First-principles data

Y5Ga2Sb [I4/mcm] | DFT (r2SCAN) | mean atomic volume 26.5 Å³ per atom